Calculated properties

rhombohedral ordered InP0.5As0.5 (R3m, no. 160); GFN1-xTB (tight binding); C44: 16.79 GPa; Poisson's ratio (Hill): 0.356; empirical-model Hv: 2.900 GPa; speed of sound (longitudinal, polycrystalline): 4.095 km s⁻¹; polycrystalline shear wave velocity: 1.938 km s⁻¹; θD^el: 215.8 K